Relaxed structures from a DFT study of SiH3SiH2 adsorbed on Mo(110) precovered with 5.3 I per nm²

They can include metastable forms and reference structures, such as a clean host or a free molecule. Learned potentials proposed many of the starting structures, and made any amorphous part.

A slab (H5I6Mo64Si2), relaxed in rev-vdW-DF2 with the first 32 atoms held:
77
Lattice="10.9074 0 0 -3.6358 10.2836 0 0 0 25" pbc="T T F"
Mo 0 0 6
Mo 2.727 0 6
Mo 5.454 0 6
Mo 8.181 0 6
Mo -0.909 2.571 6
Mo 1.818 2.571 6
Mo 4.545 2.571 6
Mo 7.272 2.571 6
Mo -1.818 5.142 6
Mo 0.909 5.142 6
Mo 3.636 5.142 6
Mo 6.363 5.142 6
Mo -2.727 7.713 6
Mo 0 7.713 6
Mo 2.727 7.713 6
Mo 5.454 7.713 6
Mo 0.909 1.285 8.226
Mo 3.636 1.285 8.226
Mo 6.363 1.285 8.226
Mo 9.089 1.285 8.226
Mo 0 3.856 8.226
Mo 2.727 3.856 8.226
Mo 5.454 3.856 8.226
Mo 8.181 3.856 8.226
Mo -0.909 6.427 8.226
Mo 1.818 6.427 8.226
Mo 4.545 6.427 8.226
Mo 7.272 6.427 8.226
Mo -1.818 8.998 8.226
Mo 0.909 8.998 8.226
Mo 3.636 8.998 8.226
Mo 6.363 8.998 8.226
Mo 8.169 0.026 10.411
Mo -0.902 2.559 10.444
Mo 0.89 5.135 10.444
Mo 2.724 7.698 10.433
Mo 5.442 0.008 10.466
Mo 1.823 2.564 10.468
Mo 4.542 2.573 10.48
Mo 7.255 2.59 10.457
Mo 3.643 5.122 10.469
Mo 6.38 5.128 10.466
Mo -1.821 5.151 10.479
Mo -0.006 7.719 10.491
Mo 5.472 7.702 10.454
Mo 8.167 7.714 10.45
Mo -3.622 10.27 10.456
Mo -0.896 10.273 10.464
Mo 0.958 1.257 12.562
Mo 6.375 1.311 12.642
Mo 9.109 1.318 12.611
Mo 8.233 3.806 12.564
Mo 2.683 3.876 12.567
Mo 4.585 6.364 12.605
Mo -0.975 6.466 12.579
Mo 0.918 9.001 12.606
Mo 3.692 9.036 12.626
Mo 6.311 9.043 12.55
Mo 0.001 3.862 12.724
Mo 1.852 6.418 12.725
Mo -1.83 8.996 12.741
Mo 3.631 1.277 12.755
Mo 5.456 3.858 12.792
Mo 7.257 6.422 12.776
H 1.733 7.819 13.964
H 6.43 1.477 14.499
Si 3.495 7.446 14.537
Si 3.427 10.263 14.834
I -0.274 1.913 14.955
I 3.708 3.218 15.024
I 7.26 4.497 15.021
I 0.197 5.635 14.97
I 7.21 8.23 15.01
I -0.296 9.734 15.009
H 8.246 0.332 15.685
H 2.384 9.963 15.878
H 3.236 7.436 16.021

A slab (H5I6Mo64Si2), relaxed in rev-vdW-DF2 with the first 32 atoms held:
77
Lattice="10.9074 0 0 -3.6358 10.2836 0 0 0 25" pbc="T T F"
Mo 0 0 6
Mo 2.727 0 6
Mo 5.454 0 6
Mo 8.181 0 6
Mo -0.909 2.571 6
Mo 1.818 2.571 6
Mo 4.545 2.571 6
Mo 7.272 2.571 6
Mo -1.818 5.142 6
Mo 0.909 5.142 6
Mo 3.636 5.142 6
Mo 6.363 5.142 6
Mo -2.727 7.713 6
Mo 0 7.713 6
Mo 2.727 7.713 6
Mo 5.454 7.713 6
Mo 0.909 1.285 8.226
Mo 3.636 1.285 8.226
Mo 6.363 1.285 8.226
Mo 9.089 1.285 8.226
Mo 0 3.856 8.226
Mo 2.727 3.856 8.226
Mo 5.454 3.856 8.226
Mo 8.181 3.856 8.226
Mo -0.909 6.427 8.226
Mo 1.818 6.427 8.226
Mo 4.545 6.427 8.226
Mo 7.272 6.427 8.226
Mo -1.818 8.998 8.226
Mo 0.909 8.998 8.226
Mo 3.636 8.998 8.226
Mo 6.363 8.998 8.226
Mo 10.9 0.016 10.438
Mo 1.838 2.579 10.449
Mo 4.517 2.578 10.434
Mo 9.995 2.566 10.434
Mo 0.913 5.155 10.4
Mo 2.73 0.005 10.479
Mo 5.443 0.006 10.483
Mo 7.281 2.556 10.488
Mo 6.357 5.131 10.466
Mo 9.074 5.145 10.486
Mo 3.637 5.153 10.453
Mo -0.004 7.708 10.456
Mo 2.72 7.708 10.464
Mo 5.448 7.696 10.459
Mo 8.177 7.718 10.492
Mo 4.544 10.26 10.472
Mo 0.941 1.268 12.605
Mo 6.264 1.344 12.571
Mo 0.032 3.893 12.585
Mo 2.7 3.897 12.575
Mo 5.438 3.862 12.629
Mo -0.825 6.393 12.607
Mo 4.59 6.438 12.586
Mo 1.796 6.464 12.624
Mo 6.351 8.948 12.639
Mo 0.908 8.995 12.601
Mo 8.188 3.829 12.678
Mo -1.865 8.957 12.662
Mo 3.621 9.021 12.723
Mo 3.635 1.303 12.786
Mo 9.07 1.253 12.806
Mo 7.257 6.406 12.752
H 1.231 1.073 14.402
H 0.326 3.784 14.413
H 6.273 8.754 14.428
Si 10.767 0.049 14.5
Si 9.835 2.902 14.529
I 7.371 0.568 14.976
I 6.733 4.476 15.013
I 3.234 7.06 14.966
I -1.927 7.193 14.985
I 0.318 9.922 15.141
I 3.236 3.198 15.16
H 10.819 0.011 15.993
H 9.797 2.857 16.026

A slab (H5I6Mo64Si2), relaxed in rev-vdW-DF2 with the first 32 atoms held:
77
Lattice="10.9074 0 0 -3.6358 10.2836 0 0 0 25" pbc="T T F"
Mo 0 0 6
Mo 2.727 0 6
Mo 5.454 0 6
Mo 8.181 0 6
Mo -0.909 2.571 6
Mo 1.818 2.571 6
Mo 4.545 2.571 6
Mo 7.272 2.571 6
Mo -1.818 5.142 6
Mo 0.909 5.142 6
Mo 3.636 5.142 6
Mo 6.363 5.142 6
Mo -2.727 7.713 6
Mo 0 7.713 6
Mo 2.727 7.713 6
Mo 5.454 7.713 6
Mo 0.909 1.285 8.226
Mo 3.636 1.285 8.226
Mo 6.363 1.285 8.226
Mo 9.089 1.285 8.226
Mo 0 3.856 8.226
Mo 2.727 3.856 8.226
Mo 5.454 3.856 8.226
Mo 8.181 3.856 8.226
Mo -0.909 6.427 8.226
Mo 1.818 6.427 8.226
Mo 4.545 6.427 8.226
Mo 7.272 6.427 8.226
Mo -1.818 8.998 8.226
Mo 0.909 8.998 8.226
Mo 3.636 8.998 8.226
Mo 6.363 8.998 8.226
Mo 0.024 0.027 10.443
Mo 0.902 5.147 10.435
Mo 3.629 5.149 10.418
Mo 0.004 7.706 10.445
Mo 5.473 7.728 10.439
Mo 8.18 7.696 10.437
Mo 4.535 10.277 10.421
Mo 5.454 -0.001 10.502
Mo 1.813 2.536 10.464
Mo -0.91 2.574 10.464
Mo 4.544 2.581 10.47
Mo 7.258 2.567 10.469
Mo 9.065 5.135 10.46
Mo 6.368 5.164 10.491
Mo 2.75 7.736 10.473
Mo -0.907 10.277 10.469
Mo 6.374 9.018 12.505
Mo 6.439 1.273 12.632
Mo 9.073 1.309 12.578
Mo -0.027 3.836 12.601
Mo 2.671 3.846 12.598
Mo 5.384 3.855 12.632
Mo 1.762 6.419 12.65
Mo -0.922 6.465 12.636
Mo -1.782 8.996 12.586
Mo 0.922 1.288 12.711
Mo 3.631 1.298 12.72
Mo 8.168 3.893 12.652
Mo 4.522 6.407 12.665
Mo 7.269 6.395 12.747
Mo 0.954 8.996 12.671
Mo 3.641 9.003 12.704
H -1.083 6.781 14.432
H 2.614 3.816 14.458
Si 3.151 5.397 14.518
Si 0.443 6.168 14.833
I -0.669 2.196 14.924
I 5.25 2.325 14.936
I 5.677 7.818 14.852
I 2.244 0.014 14.978
I 7.781 4.962 15.244
I 2.333 9.159 15.192
H 0.302 4.858 15.558
H 3.379 5.429 16.002
H 0.472 7.14 15.978

A slab (H5I6Mo64Si2), relaxed in rev-vdW-DF2 with the first 32 atoms held:
77
Lattice="10.9074 0 0 -3.6358 10.2836 0 0 0 25" pbc="T T F"
Mo 0 0 6
Mo 2.727 0 6
Mo 5.454 0 6
Mo 8.181 0 6
Mo -0.909 2.571 6
Mo 1.818 2.571 6
Mo 4.545 2.571 6
Mo 7.272 2.571 6
Mo -1.818 5.142 6
Mo 0.909 5.142 6
Mo 3.636 5.142 6
Mo 6.363 5.142 6
Mo -2.727 7.713 6
Mo 0 7.713 6
Mo 2.727 7.713 6
Mo 5.454 7.713 6
Mo 0.909 1.285 8.226
Mo 3.636 1.285 8.226
Mo 6.363 1.285 8.226
Mo 9.089 1.285 8.226
Mo 0 3.856 8.226
Mo 2.727 3.856 8.226
Mo 5.454 3.856 8.226
Mo 8.181 3.856 8.226
Mo -0.909 6.427 8.226
Mo 1.818 6.427 8.226
Mo 4.545 6.427 8.226
Mo 7.272 6.427 8.226
Mo -1.818 8.998 8.226
Mo 0.909 8.998 8.226
Mo 3.636 8.998 8.226
Mo 6.363 8.998 8.226
Mo 8.178 0.003 10.44
Mo 1.809 2.549 10.425
Mo 4.554 2.588 10.444
Mo 3.627 5.155 10.432
Mo 0.005 7.726 10.436
Mo 8.174 7.698 10.432
Mo 0.002 0.019 10.479
Mo -0.907 2.575 10.492
Mo 7.268 2.567 10.476
Mo -1.81 5.142 10.452
Mo 0.906 5.134 10.473
Mo 6.363 5.136 10.485
Mo 2.734 7.722 10.472
Mo 5.468 7.737 10.458
Mo -0.907 10.282 10.458
Mo 1.817 10.266 10.474
Mo -1.781 8.945 12.55
Mo 3.626 1.295 12.553
Mo 6.384 1.309 12.636
Mo 9.078 1.258 12.612
Mo 0.049 3.804 12.601
Mo 2.728 3.816 12.617
Mo 5.394 3.895 12.63
Mo -0.947 6.443 12.634
Mo 7.313 6.393 12.598
Mo 1.735 6.48 12.616
Mo 3.631 9.019 12.621
Mo 6.326 8.981 12.623
Mo 8.156 3.869 12.736
Mo 4.547 6.435 12.699
Mo 0.885 1.272 12.754
Mo 0.937 9.037 12.77
H 2.466 3.887 14.455
Si 3.117 5.441 14.528
H 1.645 6.267 14.461
I 6.17 7.295 14.946
I -0.925 10.277 14.872
I 6.496 2.947 14.981
I -1.081 4.91 14.955
I 10.104 1.054 15.165
I 2.618 9.213 15.187
Si 3.261 5.37 16.876
H 4.186 4.26 17.258
H 1.906 5.082 17.44
H 3.769 6.648 17.456

A slab (I6Mo64), relaxed in rev-vdW-DF2 with the first 32 atoms held:
70
Lattice="10.9074 0 0 -3.6358 10.2836 0 0 0 25" pbc="T T F"
Mo 0 0 6
Mo 2.727 0 6
Mo 5.454 0 6
Mo 8.181 0 6
Mo -0.909 2.571 6
Mo 1.818 2.571 6
Mo 4.545 2.571 6
Mo 7.272 2.571 6
Mo -1.818 5.142 6
Mo 0.909 5.142 6
Mo 3.636 5.142 6
Mo 6.363 5.142 6
Mo -2.727 7.713 6
Mo 0 7.713 6
Mo 2.727 7.713 6
Mo 5.454 7.713 6
Mo 0.909 1.285 8.226
Mo 3.636 1.285 8.226
Mo 6.363 1.285 8.226
Mo 9.089 1.285 8.226
Mo 0 3.856 8.226
Mo 2.727 3.856 8.226
Mo 5.454 3.856 8.226
Mo 8.181 3.856 8.226
Mo -0.909 6.427 8.226
Mo 1.818 6.427 8.226
Mo 4.545 6.427 8.226
Mo 7.272 6.427 8.226
Mo -1.818 8.998 8.226
Mo 0.909 8.998 8.226
Mo 3.636 8.998 8.226
Mo 6.363 8.998 8.226
Mo -0.905 2.56 10.448
Mo 0.905 5.153 10.448
Mo 2.742 7.72 10.418
Mo 4.529 10.276 10.418
Mo 5.438 0.022 10.472
Mo 1.821 2.57 10.479
Mo 4.528 2.583 10.474
Mo 7.254 2.57 10.47
Mo 3.654 5.143 10.471
Mo 6.38 5.129 10.472
Mo 9.086 5.143 10.478
Mo -0.012 7.721 10.474
Mo 5.47 7.69 10.473
Mo 8.171 7.722 10.469
Mo -3.625 10.275 10.474
Mo -0.899 10.274 10.468
Mo 0.969 1.256 12.577
Mo 6.408 1.266 12.566
Mo 9.072 1.299 12.648
Mo 8.223 3.809 12.572
Mo 2.684 3.904 12.574
Mo 1.836 6.414 12.647
Mo 4.503 6.446 12.566
Mo -0.969 6.454 12.578
Mo 1.011 8.952 12.562
Mo 3.635 8.998 12.603
Mo 6.259 9.046 12.562
Mo 0 3.855 12.739
Mo 5.454 3.858 12.741
Mo 3.641 1.298 12.752
Mo 7.266 6.414 12.754
Mo -1.817 8.997 12.752
I -0.36 1.955 14.953
I 3.693 3.187 15.013
I 7.217 4.527 15.011
I 0.362 5.755 14.953
I 7.305 8.297 14.978
I -0.041 9.698 14.981
